First-principles data

compound, symmetry, case, theory, remark, result
Co2AgCu, I4/mmm, "(100) surface, 8.9 Å film", vdW-DF, doubtful, DOS near E_F (about ±0.2 eV) 1.194 states/eV per atom; degree of spin polarisation around E_F -77.51 %
NiBi3, "Pnma, #62", "(0 1 0)-oriented surface, t_film = 8.2 Å", HSE, -, DOS near E_F (about ±0.2 eV) 0.313 states/eV per atom
Ru5Rh, -, "film, in (100) orientation,, ~12 Å thick ({10-11} of the parent hexagonal lattice)", HISS, -, DOS near E_F (about ±0.2 eV) 0.756 states/eV per atom
Ba4ZnO, "Cmcm, #63", "(1 0 0)-oriented surface, t_film = 10.2 Å", GGA-PBEsol, -, DOS near E_F (about ±0.2 eV) 0.916 states/eV per atom
Ni6Zn2N, -, "(111) film, about 12 Å thick (on the ordered crystal's own axes), with Cu for the outermost Ni", r²SCAN, -, DOS near E_F (about ±0.2 eV) 0.551 states/eV per atom
Cr3N, P6322, "(11-20) surface, 4.6 Å film", GGA-PBEsol, doubtful: this method may have relaxed the cell to another structure than the given one, DOS near E_F (about ±0.2 eV) 0.785 states/eV per atom
Ru3RhAl4, "P4/mmm, #123", "(1 1 0)-oriented surface, t_film = 6.3 Å", r2SCAN+SOC, -, DOS near E_F (about ±0.2 eV) 0.708 states/eV per atom
YMn2PN, "Cmcm, #63", -, PBEsol+SOC, -, DOS near E_F (about ±0.2 eV) 0.872 states/eV per atom; largest local magnetic moment (spin contribution) 1.620 μ_B; maximum absolute local orbital moment 0.016 μ_B
TaW5Mo, "Fmm2, #42", "(1 0 0)-oriented surface, t_film = 7.9 Å", HSE, -, DOS near E_F (about ±0.2 eV) 0.613 states/eV per atom
SrPdAgAs2, "P4/nmm, #129", -, r2SCAN+D3(BJ)-ATM, -, DOS near E_F (about ±0.2 eV) 0.265 states/eV per atom
Ta4Mo, "R-3m, #166", "(0001)-oriented surface, t_film = 4.7 Å", r²SCAN, -, DOS near E_F (about ±0.2 eV) 1.046 states/eV per atom
SrMnSi, -, "film, in (100) orientation,, approximately 10 Å thick, indexed in the ordered unit cell, with Ba on the outermost Sr sites", HSE12, -, DOS near E_F (about ±0.2 eV) 0.251 states/eV per atom; degree of spin polarisation around E_F 23.70 %; largest local magnetic moment (spin contribution) 3.615 μ_B
β-MoGe2, I4/mmm, "(100) surface, 9.9 Å film", SCAN+rVV10, -, DOS near E_F (about ±0.2 eV) 0.567 states/eV per atom
Ru2CoNiAl4, "I4/mmm, #139", "(1 0 0)-oriented surface, t_film = 8.3 Å", GGA-PBEsol, -, DOS near E_F (about ±0.2 eV) 0.765 states/eV per atom
AgCu7, -, "film, in (100) orientation,, ~7 Å thick, outermost Ag replaced by Rh", DFT-LDA, -, DOS near E_F (about ±0.2 eV) 0.377 states/eV per atom
Pt6Cu5Sb, "Immm, #71", "(0 0 1)-oriented surface, t_film = 17.8 Å", HSE, -, DOS near E_F (about ±0.2 eV) 0.319 states/eV per atom
FePt, C2/m, "(100) surface, 17.3 Å film", vdW-DF2, -, DOS near E_F (about ±0.2 eV) 0.766 states/eV per atom; degree of spin polarisation around E_F -57.86 %; largest local magnetic moment (spin contribution) 3.006 μ_B
YFe2GeP, "I4mm, #107", -, HSE, -, DOS near E_F (about ±0.2 eV) 0.351 states/eV per atom
ZrMnGe2, P4/nmm, "(100) surface, 11.2 Å film", r²SCAN, doubtful, DOS near E_F (about ±0.2 eV) 0.484 states/eV per atom; degree of spin polarisation around E_F -1.91 %; largest local magnetic moment (spin contribution) 3.878 μ_B
CrRh2, "Cmcm, #63", "(0 1 0)-oriented surface, t_film = 13.7 Å", DFT-LDA, -, DOS near E_F (about ±0.2 eV) 1.296 states/eV per atom
Fe2MnGeN, "I4/mcm, #140", "(1 0 0)-oriented surface, t_film = 7.7 Å", vdW-DF2, not the ground state, DOS near E_F (about ±0.2 eV) 0.876 states/eV per atom; degree of spin polarisation around E_F -26.32 %; largest local magnetic moment (spin contribution) 1.816 μ_B
Mg2Tl, "P-62m, #189", -, r²SCAN, -, DOS near E_F (about ±0.2 eV) 0.349 states/eV per atom
Ni4CuAl3, "P4/mmm, #123", "(1 1 0)-oriented surface, t_film = 6.1 Å", GGA-PBEsol, -, DOS near E_F (about ±0.2 eV) 0.561 states/eV per atom
Au8InSn2, "C2/m, #12", "(1 0 0)-oriented surface, t_film = 14.7 Å", GGA-PBEsol, doubtful, DOS near E_F (about ±0.2 eV) 0.394 states/eV per atom